Calculated properties

GaN, B_Ga–Fe_Ga pair, charge -1, spin 2, about C1 symmetry, nucleus: Ga with 4 N at 1.90 to 2.01 Å, 3.09 Å from the atom with the most spin by PBEsol on HSE06 geometries -> quadrupole coupling eQVzz/h of ⁶⁹Ga -15.9 MHz, net spin on the atom (in its Voronoi cell) 0.011 electrons